Calculated properties

- YSc2N3 (P4/nmm), (001) surface, 13.8 Å film: vdW-DF-cx (remark: doubtful: it includes the strain energy of another functional's geometry) γ_surf 1.1 J/m2